Simulation summary

compound & system & method & remark & result \\
\hline
bare Si(100), with buckled dimers (p(2×2)) & reaction AlEt3 → AlEt2* + Et* (dissociative adsorption), 1.18 nm² cell & RPBE//r2SCAN+rVV10 & not checked against measurements & ΔE$_{ads}$ of the pre-reaction complex (negative when bound) -0.12 eV; E$_{rxn}$ of the product vs. separated reactants -1.65 eV; reaction energy from separated reactants to product at the most stable site found -1.71 eV \\
clean InN(11-20) surface & reaction AlCl3(g) → AlCl2* + Cl* (dissociative adsorption; AlCl2 goes to the In atom and Cl to the N atom) at two bonded surface atoms (bare In and bare N), surface supercell of 1.40 nm² & RPBE//r2SCAN+rVV10 & not checked against measurements & adsorption energy of the reactant before it reacts (negative values mean binding) -2.35 eV; reaction energy with the separated reactants as the zero of energy, to the product 0.28 eV \\
h-BN (monolayer) & reaction NH3 → NH2* + H* (dissociative adsorption), simulation cell of area 1.35 nm² & rev-vdW-DF2//r2SCAN+rVV10 & not checked against measurements & ΔE$_{ads}$ of the pre-reaction complex (negative when bound) -0.12 eV; E$_{rxn}$ of the product vs. separated reactants 1.48 eV \\
hydrogen-terminated germanium (110) with one Ge-H bond per top-layer atom & etch step (*Ge)(*GeH)2Ge• + CF4(g) → (*Ge)(*GeH)2GeF + CF3(g) (the dangling bond taking F from CF4), in-plane cell area of 1.36 nm² & HSE06-D3(BJ)//r2SCAN+rVV10 & not checked against measurements & ΔE$_{ads}$ prior to reaction (< 0 when bound) -0.12 eV; E(separated products) − E(separated reactants) 0.74 eV; ΔE$_{rxn}$ from isolated reactants to adsorbed products (before desorption) 0.59 eV; desorption energy E$_{des}$ of the volatile product 0.15 eV \\
α-cristobalite SiO2(101) with 4.9 single silanols per nm² & reaction O-H* + Ni(iPr-amd)2 → O-Ni(iPr-amd)* + HiPr-amd (first ligand exchange; iPr-amd = N,N'-diisopropylacetamidinato), 1.63 nm² cell & HSE06-D3(BJ)//r2SCAN+rVV10 & not checked against measurements & adsorption energy of the reactant before it reacts (negative values mean binding) -1.37 eV; energy of reaction between isolated reactants and isolated products -0.46 eV; energy of reaction from isolated reactants to isolated products, at the best site identified -0.71 eV \\
chlorinated rutile TiO$_2$(110) surface with 2.6 terminal and 2.6 bridging Cl atoms per nm² & etch step *TiCl2 + HCl(g) → *TiCl2-Cl + H (on 1 O), where Cl is shared with Ti (HCl splitting its H-Cl bond), initial bond lengths of one Ti at the site: Ti–O 1.83, 1.84, 1.96, 2.01 Å and Ti–Cl 2.47, 2.50 Å, 1.15 nm² cell & RPBE//r2SCAN+rVV10 & not checked against measurements; includes the strain of a crowded layer; sensitive to the slab's thickness & ΔE$_{ads}$ before reaction (negative if bound) 0.17 eV \\
Si$_{0.5}$Ge$_{0.5}$(100)-(2×1):H (one H per dimer atom) & etch step H2O2(g) → H2O (near the surface, with no covalent bond to it) + O (on the site's neighbour Si and a further Ge), with the surface's Si-Ge parted (the first reaction of H2O2 near the Si-Si back bond of (*Ge)(*GeH)(*Si)SiH), near the site: one Si that starts bonded to Si at 2.36, Si at 2.36, Si at 2.39 and Ge at 2.41 Å, 1.22 nm² cell & r2SCAN+rVV10 & not checked against measurements; one random arrangement of the alloy & ΔE$_{ads}$ prior to reaction (< 0 when bound) -0.31 eV; product energy minus the sum of the isolated reactant energies -4.24 eV \\
BaF$_2$(111) facet & ligand transfer F* + BCl3 → Cl* + BFCl2, which hands Cl to a top Ba atom (originally bonded to 7 F), cell area 1.48 nm² & r2SCAN+rVV10 & not checked against measurements & ΔE$_{ads}$ before reaction (negative if bound) -1.71 eV; E$_{rxn}$, isolated reactants to isolated products -0.90 eV; energy of reaction from the isolated reactants to the adsorbed products, without desorption -1.26 eV; desorption energy of the product molecule 0.36 eV \\
CaF2(111) & ligand transfer F* + Sn(acac)2 → acac* + SnF(acac), which hands acac to a top Ca atom (originally bonded to 7 F), 1.52 nm² cell & HSE06-D3(BJ)//r2SCAN+rVV10 & not checked against measurements & ΔE$_{ads}$ before reaction (negative if bound) -1.25 eV; E$_{rxn}$, isolated reactants to isolated products 0.10 eV; energy of reaction from the isolated reactants to the adsorbed products, without desorption -1.31 eV; desorption energy of the product molecule 1.41 eV \\
hydroxylated rutile SnO$_2$ (110) surface with terminal and bridging OH densities of 4.7 and 4.7 nm⁻² respectively & reaction OH* + HCOOH → O2CH* + H2O (surface group's replacement), surface supercell of 1.29 nm² & HSE06-D3(BJ)//r2SCAN+rVV10 & not checked against measurements; sensitive to the slab's thickness & adsorption energy of the reactant before it reacts (negative values mean binding) -0.79 eV; energy of reaction between isolated reactants and isolated products 0.07 eV; energy of reaction from isolated reactants to isolated products, at the best site identified -0.24 eV; energy of reaction from isolated reactants to adsorbed products, before any product desorbs -0.76 eV; desorption energy E$_{des}$ (gaseous product) 0.83 eV \\
bare Pt(111) & reaction WF6 → WF5* + F* (dissociative adsorption), 1.07 nm² cell & RPBE//r2SCAN+rVV10 & not checked against measurements; its electronic state is in doubt & adsorption energy of the reactant before it reacts (negative values mean binding) 0.30 eV; reaction energy with the separated reactants as the zero of energy, to the product 1.86 eV; reaction energy ΔE, separated reactants → product, at the most favorable site found 1.73 eV \\
hydroxylated β-Ga$_2$O$_3$ substrate, (010) face, OH site density 5.8 nm^-2 (terminal) and 5.8 nm^-2 (bridging) & reaction O-Sn(NMe2)3* + H2O → O-Sn(NMe2)2(OH)* + HNMe2 (co-reactant's ligand exchange; following O-H* + Sn(NMe2)4 → O-Sn(NMe2)3* + HNMe2; the grafted Sn is bonded to one O and one OH of the surface), surface supercell of 1.37 nm² & ωB97M-V//r2SCAN+rVV10 & not checked against measurements; the reference surface relaxed to a lower form & adsorption energy of the reactant before it reacts (negative values mean binding) -0.82 eV; energy of reaction between isolated reactants and isolated products -0.20 eV; energy of reaction from isolated reactants to isolated products, at the best site identified -0.43 eV; energy of reaction from isolated reactants to adsorbed products, before any product desorbs 0.00 eV \\
unpassivated monoclinic HfO$_2$(-111) surface & reaction ZrCp(NMe2)3 → Zr(C5H5)(NMe2)2* + NMe2* (dissociative adsorption), surface supercell of 1.31 nm² & RPBE//r2SCAN+rVV10 & not checked against measurements; a more strongly bound state lies off this path & adsorption energy of the reactant before it reacts (negative values mean binding) 1.25 eV \\
(100) surface of β-ZrF$_4$ & ligand transfer F* + HBr → Br* + HF, which hands Br to a top Zr atom (originally bonded to 6 F), cell area 1.54 nm² & HSE06-D3(BJ)//r2SCAN+rVV10 & not checked against measurements & ΔE$_{ads}$ before reaction (negative if bound) -0.56 eV; E$_{rxn}$, isolated reactants to isolated products 0.14 eV; energy of reaction from the isolated reactants to the adsorbed products, without desorption -0.24 eV; desorption energy of the product molecule 0.37 eV \\
NH$_2$/NH-terminated β-Si$_3$N$_4$(0001) (6.0 NH$_2$/nm², 6.0 NH/nm²) & etch step (*N)SnF3 + HCl(g) → *NH + SnClF3(g) (HCl breaking the last Sn-N back bond; once the site has reacted with 2 HF; Sn in place of the reacting Si atom; the site also has a dative bond to *NH; the site also has a dative bond to *NH2), in-plane cell area of 1.50 nm² & rev-vdW-DF2//r2SCAN+rVV10 & not checked against measurements; a proton is already shared or passed in the adsorbed state & ΔE$_{ads}$ prior to reaction (< 0 when bound) -0.97 eV \\
hydroxylated In$_2$O$_3$ (bixbyite) (111), 3.4 bridging OH/nm^2 & reaction O-In(acac)2* + H2O → O-In(OH)(acac)* + Hacac (co-reactant's ligand exchange; following O-H* + In(acac)3 → O-In(acac)2* + Hacac; the grafted In is bonded to one O and one OH of the surface), surface supercell of 1.78 nm² & RPBE//r2SCAN+rVV10 & not checked against measurements & adsorption energy of the reactant before it reacts (negative values mean binding) -0.53 eV; energy of reaction between isolated reactants and isolated products 0.29 eV; energy of reaction from isolated reactants to isolated products, at the best site identified 0.26 eV; energy of reaction from isolated reactants to adsorbed products, before any product desorbs 0.30 eV; desorption energy E$_{des}$ (gaseous product) -0.01 eV \\